{"formula": "the gas-phase dissociative electron attachment e⁻ + MoCl5(AsH3) → MoCl5⁻ + AsH3", "xc": "B2GP-PLYP-D3(BJ)//ωB97X-D3(BJ)", "remark": "not checked against measurements", "Eth (thermochemical, 0 K) [eV]": -3.36}
{"formula": "gas-phase dissociative ionization e⁻ + PtMe2(cod) → PtMe2⁺ + cod + 2 e⁻", "case": "cod: 1,5-cyclooctadiene", "xc": "B2GP-PLYP-D3(BJ)//ωB97X-D3(BJ)", "remark": "not checked against measurements", "Eth (thermochemical, 0 K) [eV]": 11.11}
{"formula": "gas-phase dissociative ionization e⁻ + In(OMe)2 → In(OMe)⁺ + OCH3 + 2 e⁻", "xc": "CCSD(T)//ωB97X-D3(BJ)", "remark": "not checked against measurements", "Eth (thermochemical, 0 K) [eV]": 9.51}
{"formula": "the gas-phase dissociative ionization e⁻ + ZrCl(OMe)2 → Zr(OMe)2⁺ + Cl + 2 e⁻", "xc": "ωB97M-V//ωB97X-D3(BJ)", "remark": "not checked against measurements", "Eth (thermochemical, 0 K) [eV]": 11.22}
{"formula": "F-loss channel forming IrFCl⁻ in DEA to gaseous IrF₂Cl", "xc": "CCSD(T)//ωB97X-D3(BJ)", "remark": "not checked against measurements", "Eth (thermochemical, 0 K) [eV]": 0.39}
{"formula": "polar dissociation of an isolated AlBr₂I molecule to AlBrI⁺ and Br⁻ by electron impact", "xc": "CCSD(T)//ωB97X-D3(BJ)", "remark": "not checked against measurements", "Eth (thermochemical, 0 K) [eV]": 8.23}
{"formula": "the gas-phase dissociative ionization e⁻ + GaO → Ga⁺ + O + 2 e⁻", "xc": "B2GP-PLYP-D3(BJ)//ωB97X-D3(BJ)", "remark": "not checked against measurements", "Eth (thermochemical, 0 K) [eV]": 9.94}
{"formula": "gas-phase dissociative electron attachment e⁻ + RuCpMe(CO) → RuCpMe⁻ + CO", "xc": "r2SCAN-D4//ωB97X-D3(BJ)", "remark": "not checked against measurements; a ground state's spin is unsure", "Eth (thermochemical, 0 K) [eV]": 1.91}